Simulation summary

PBEsol predicts that a (110) thin film of boron monoarsenide (~14 Å thick) has a lattice constant a of 3.376 Å, a lattice constant b of 4.774 Å, a mean distance to the nearest neighbour of 2.045 Å and a height between the outermost atoms of 12.17 Å.
PBE predicts that In4Ga3PAs6 (R3m) has a lattice constant a of 4.222 Å and a lattice constant c of 72.54 Å.
r2SCAN+D3(BJ) predicts that Bi2Sb2STe5 (Pm) has a lattice constant a of 7.408 Å, a lattice constant b of 4.282 Å and a lattice constant c of 10.63 Å.
PBEsol predicts that a phosphorus-for-sulfur substitution (P<sub>S</sub>) in Pt<sub>2</sub>SSe<sub>2</sub>Te (Cm) (1 out of 6) has a lattice constant a of 11.74 Å, a lattice constant b of 3.786 Å, a lattice constant c of 6.553 Å, a mean distance from the doped site to its 3 nearest neighbours of 2.420 Å and a change in volume per atom of -0.725 %.
PBE predicts that Si substituting for Sb in Li2PtSb (F-43m) (1 in 8) has a lattice constant a of 6.309 Å, a mean distance from the doped site to its 8 nearest neighbours of 2.533 Å and a change in volume per atom of -2.135 %.
PBEsol predicts that spinel trihafnium tetranitride has a lattice constant a of 8.984 Å.
PBEsol predicts that MoSi2-type Cr<sub>2</sub>Al has a lattice constant a of 2.926 Å and a lattice constant c of 8.581 Å. In the lab, it shows a = 3.004, c = 8.648 Å (tetragonal).
PBEsol predicts that Ge substituting for Si in HgSiN2 (R3m) (1 in 7) has a lattice constant a of 3.144 Å, a lattice constant c of 17.62 Å, a mean distance from the doped site to its nearest neighbour of 1.745 Å and a change in volume per atom of 1.534 %.